Computed values

At the HSE06 on r²SCAN geometries level, an O atom (bonded to 1 In and 3 Zn; 2.66 Å from the defect) at an O vacancy (charge 0; the missing O was bonded to 1 In and 3 Zn; nearest metals Zn at 1.5 Å, Zn at 1.7 Å, Zn at 1.8 Å, In at 2.3 Å and Zn at 3.3 Å) in amorphous In-Ga-Zn oxide (In:Ga:Zn = 1:1:4) (remark: such values missed their lab check; a learned potential made the glass) shows a C_Q (e²qQ/h) of ¹⁷O of -1.68 MHz.
According to r²SCAN+rVV10, a free-standing (111) film of 8 cation layers cut from cubic P-43m ZrO2 (bare, held to its symmetry) (remark: not checked against measurements; keeps its phase only while its symmetry is held) has a cation Bader charge averaged over cation layer 1 (layer 1 at the face with the higher vacuum level) of 2.68 e, a cation Bader charge averaged over cation layer 2 (layer 1 at the face with the higher vacuum level) of 2.70 e, a cation Bader charge averaged over cation layer 3 (layer 1 at the face with the higher vacuum level) of 2.70 e, a cation Bader charge averaged over cation layer 4 (layer 1 at the face with the higher vacuum level) of 2.70 e, a cation Bader charge averaged over cation layer 5 (layer 1 at the face with the higher vacuum level) of 2.70 e and a cation Bader charge averaged over cation layer 6 (layer 1 at the face with the higher vacuum level) of 2.70 e.